Task: estimate the AM05 result for MoPt2-type VPt2.
Answer: V spin moment 0.00 μB

Q: What does optB88-vdW give for half-Heusler TiNiSb?
A: The magnetic moment per atom is 0.00 μB per atom.